Simulation summary

formula & symmetry & method & cell volume per atom [Å³ per atom] \\
\hline
ZrTiZn2Cu2In2 & P-4m2 & HSE03+SOC & 16.7 \\